Computed values

Formula; Symmetry; Case; Theory; Remark; E_form [eV per atom]
Si5C2Sn3; Cm; -; r²SCAN; -; 0.37
Ca3MgZn2N2As2; Pm, no. 6; -; r²SCAN; -; -0.91
BaGa2P2O7; R32, no. 155; -; PBEsol; doubtful: the cell's symmetry or starting geometry may have kept it from a lower structure; -2.05
CoPt2Cu; P4/mmm, no. 123; -; LDA; doubtful: it includes the strain energy of another functional's geometry; -0.08
SrCaMn8As4; P2/m, no. 10; -; HSE06; doubtful: it includes the strain energy of another functional's geometry; -0.29
Au2Ga2S3Se; R3m, no. 160; -; r2SCAN+D3(BJ); -; -0.21
PtPd2Cu; P4/mmm; -; MS2; doubtful: it includes the strain energy of another functional's geometry; -0.07
La3Pd4Hg4; Immm, no. 71; -; optB88-vdW; doubtful: it includes the strain energy of another functional's geometry; -0.78
ZrCoCu4; F-43m, no. 216; -; MACE-MPA-0 (machine-learned potential); -; -0.06
Rb2CaMgSb2; I4mm, no. 107; -; N12; doubtful: it includes the strain energy of another functional's geometry; -0.50
In4Al3P4Sb3; R3m, no. 160; -; r²SCAN; -; -0.33
Fr3RbNa2BiAs; P3m1; -; HSE06; doubtful: it includes the strain energy of another functional's geometry; -0.33
RuNiCoGa; F-43m, no. 216; -; LDA; -; -0.05
Ru4IrNi; P3m1, no. 156; -; HSE06; -; 0.10
Mg2Cd5STe6; Cm, no. 8; -; vdW-DF-cx; doubtful: it includes the strain energy of another functional's geometry; -0.53
Sn3SeTe2; P-3m1, no. 164; P3m1 order with 17% unlike pairs; LDA; doubtful: it includes the strain energy of another functional's geometry; -0.32
KScBi2O6; R3, no. 146; -; SevenNet-0 (machine-learned potential); -; -1.77
IrPt2PdSi4; Pm; -; PET-OMAD-S (machine-learned potential); -; -0.74
MoIr3Pt4; I4/mmm, no. 139; -; r²SCAN; -; -0.05
Sn5Ge3Si2; Imm2, no. 44; -; PBEsol; -; 0.10
PbCd3S3Se; R3m, no. 160; -; LAK; doubtful: it includes the strain energy of another functional's geometry; -0.80
Rb2LiI3Br6; C2/m, no. 12; -; PBEsol+D3(BJ); doubtful: it relaxed to a cell whose proportions differ from the given one's by over 8%; -1.33
Na2BiSbO4; C2, no. 5; -; LDA; -; -1.51
LaCoGa6; P4/mmm, no. 123; -; r²SCAN; -; -0.43